DFT results

Compound  Symmetry  Theory  Result
hexagonal NiCu  P-6m2, hexagonal  DFT-PBE  ΔEf 0.03 eV atom⁻¹
rhombohedral Zn₂SeTe  R-3m, rhombohedral  DFT-PBE  ΔEf -0.27 eV atom⁻¹
monoclinic TiMo₃Se₄Te₄  Pm, monoclinic  rev-vdW-DF2  ΔEf -0.51 eV atom⁻¹
monoclinic ZrPtS₄  P2/m, monoclinic  SevenNet-l3i5+D3(BJ) (machine-learned potential)  average volume per atom 19.4 A^3/atom